According to r2SCAN meta-GGA, a (010)-oriented Cu2Y3 surface in Cmmm (outermost layer a half-occupied layer of Y, subsurface Y and Cu) has an outer atoms move out from slab middle (Y) of -0.16 Å.
At the r2SCAN meta-GGA level, a (111)-oriented Pd3YS4 surface in Pm-3n (outermost layer a half-occupied layer of Y, subsurface Pd3S4) shows a surface energy of 0.84 J/m².
At the HSE06 hybrid DFT level, the (100) surface of Ba2In2O5 in Pmm2 (ending in In2O3 over Ba2O2, from the bulk band edges) shows an electron affinity of 3.78 eV.
According to PBE0, a vacancy of N next to interstitial H in BN in F-43m (remark: v_N–H_i(-1) can rearrange into a lower defect; v_N–H_i can rearrange into a lower defect; v_N can rearrange into a lower defect) has a binding energy (positive if they attract) (v_N(0) + H_i(-1) → v_N–H_i(-1)) of 4.15 eV.
According to r2SCAN with HSE06 band edges, Er on Ba's site in BaZr(BO3)2 in R-3 has an emission width at 300 K (hole capture at charge 0) of 0.80 eV.
According to r2SCAN with HSE06 band edges, antisite O on the Cl sublattice in CaOHCl in P63mc (remark: further charges may be stable) has a transition level above valence band (0/-1) of 2.35 eV and a transition level below conduction band (0/-1) of 4.55 eV.
According to r2SCAN+rVV10, a (0001)-oriented Sn2SrAs2 surface in R-3m (outermost layer Sn, subsurface As) has a tensile surface stress averaged over directions of 1.1 N/m.
According to DD-RSH-CAM, an O interstitial in αII-VO5P has a transition level above valence band (+2/+1) of 1.50 eV and a transition level below conduction band (+2/+1) of 3.24 eV.